## RhAl(110)/Pca2_1-Hf0.5Zr0.5O2(001)/RhAl(110) heterostructure under short-circuit boundary conditions, 8 cation planes thick, ordered alloy, CsCl-type RhAl strained to fit the film, abrupt single-domain model, polarization counted from cubic fluorite, polarized from bottom to top, with one O vacancy in the outermost layer at the bottom interface, one per 79 Å², neutral cell
r2SCAN+rVV10 results
remark: not checked against measurements
vacancy–Zr NN distance in the optimized structure: 2.04 Å
vacancy–Rh NN distance in the optimized structure: 1.69 Å
vacancy–O NN distance in the optimized structure: 2.41 Å
vacancy–Al NN distance in the optimized structure: 1.71 Å

## MFM capacitor at V = 0 (film: Pca21 Hf0.5Zr0.5O2 (001), both electrodes: Mo (110)), 8 cation planes thick, ordered alloy, bcc Mo strained to fit the film, abrupt single-domain model, polarization counted from cubic fluorite, polarized from bottom to top, with one O vacancy between cation planes 2 and 3 from the bottom, on a site that is fourfold in the bulk, one per 79 Å², neutral cell
r2SCAN+rVV10 results
remark: not checked against measurements
vacancy–Zr NN distance in the optimized structure: 2.09 Å
vacancy–O NN distance in the optimized structure: 2.39 Å
vacancy–Hf NN distance in the optimized structure: 2.22 Å

## a shorted capacitor of polar (Pca21) Hf0.5Zr0.5O2 (111) between Ru(0001) electrodes, 6 cation planes thick, ordered alloy, hcp Ru strained to fit the film, abrupt single-domain model, polarization counted from cubic fluorite, polarized from bottom to top, with one O vacancy just under cation plane 2 from the bottom (by its place in the cubic fluorite), on a site that is threefold in the bulk, one per 45 Å², neutral cell
r2SCAN+rVV10 results
remark: not checked against measurements; the defect is spread over several sites
vacancy–Zr NN distance in the optimized structure: 2.40 Å
vacancy–O NN distance in the optimized structure: 1.48 Å
vacancy–Hf NN distance in the optimized structure: 2.09 Å

## short-circuited Rh(111)/Hf0.5Zr0.5O2(111)/Rh(111) capacitor with the film in the ferroelectric Pca2_1 phase, 6 cation planes thick, ordered alloy, fcc Rh strained to fit the film, abrupt single-domain model, polarization counted from cubic fluorite, polarized from bottom to top, with one O vacancy just under cation plane 2 from the bottom (by its place in the cubic fluorite), on a site that is fourfold in the bulk, one per 45 Å², neutral cell
r2SCAN+rVV10 results
remark: not checked against measurements; the defect is spread over several sites
vacancy–Zr NN distance in the optimized structure: 2.33 Å
vacancy–O NN distance in the optimized structure: 1.85 Å
vacancy–Hf NN distance in the optimized structure: 2.11 Å